Simulation summary

[r2SCAN meta-GGA] Zr2InC MAX phase [P63/mmc]: density of states within about 0.2 eV of the Fermi level = 0.259 states/eV per atom